formula, symmetry, theory, density of states within about 0.4 eV of the Fermi level [states/eV per atom]
monoclinic Al3Ti8, C2/m, r²SCAN+rVV10, 0.978